Calculations on Ca2NF (Pnma) with revTPSS yield a ρ_calc of 3.05 g/cc.
With r2SCAN+rVV10, we obtain for orthorhombic AsS6Sb3 (Pmc2_1) a modulus of elasticity in shear of 17 GPa and a Young's modulus of 41 GPa.
With DFT-r2SCAN, we obtain for rhombohedral CaCoSi2 (R-3m) a net spin moment of 0.2 μB/atom.
Calculations on a (110)-oriented cubic Be2Ni6Zr3 surface (Im-3m) (non-spin-polarized) with DFT-r2SCAN yield a surface energy σ of 2.2 J/m^2.
With r2SCAN+U, we obtain for triclinic InMnO8P2 (P-1) (remark: the magnetic order is undecided) a net spin moment of 0.3 μB/atom.
Calculations on monoclinic Li5O30V12 (C2/m) with DFT-r2SCAN (remark: the magnetic order is undecided) yield a maximum magnetic moment on an individual atom of 0.43 Bohr magnetons, a net magnetization of 0.11 T, an absolute value of the spin polarization at EF of 100 % and a min(E_non-FM) − EFM of 0.0 meV per magnetic atom.
With DFT-r2SCAN, we obtain for orthorhombic As2Si (Pnma) a modulus of elasticity in shear of 16 GPa and a Young's modulus of 38 GPa.
With DFT-r2SCAN, we obtain for a (100)-oriented monoclinic Ga6Os4SiZn surface (P2) a surface energy σ of 1.9 J/m^2.
With DFT-r2SCAN, we obtain for monoclinic BiNbO4 (P2/c) a formation energy from the elements of -2.3 eV atom⁻¹.
Calculations on orthorhombic AgCs2NbS4 (Fddd) with DFT-HSE06 yield a calculated bandgap energy of 3.2 eV.
Calculations on the (10-17) surface of TlInS2 (R-3m) with DFT-r2SCAN yield a surface energy σ of 0.3 J/m^2.
With DFT-HSE06, we obtain for orthorhombic AlIrO4 (Cmmm) a calculated Eg^dir of 1.12 eV, a ρ_calc of 8.02 g/cc and a formation energy ΔEcp relative to the most competing phases of 49 meV atom⁻¹.
Calculations on a (211)-oriented cubic Ir7Ta surface (Fm-3m) with DFT-r2SCAN yield a surface energy σ of 3.1 J/m^2.
With DFT-r2SCAN, we obtain for triclinic Al17Gd12N3O45Si3 (P1) a modulus of elasticity in shear of 109 GPa and a Young's modulus of 273 GPa.
Calculations on a neutral Pt vacancy in Zr6PtSb2 (P-62m) with DFT-r2SCAN yield a change in total supercell magnetisation on introducing a vacancy of 0.00 Bohr magnetons.
With DFT-r2SCAN, we obtain for Y7InN7 (P4/mmm) a formation energy from the elements of -1.8 eV atom⁻¹.